Computed values

LDA predicts that MgGa2SiN4 [I-42m] (remark: doubtful: it includes the strain energy of another functional's geometry) has an energy of formation of -1.07 eV/atom. HSE06 predicts that Zn4Au [I4/mmm] has a calculated band gap of 0.00 eV.